Simulation summary

Compound; Space group; Functional; Result
Pu2TiF8; #12; r2SCAN+U; "Pu spin moment magnitude (with SOC) 4.37 Bohr magnetons; Ti spin moment magnitude (with SOC) 1.10 Bohr magnetons"
Hg2InSe; #12; r2SCAN+rVV10; "dNN(In–Se) 2.66 Å; dNN(Hg–In) 2.72 Å; nearest-neighbour Hg–Hg distance 3.15 Å"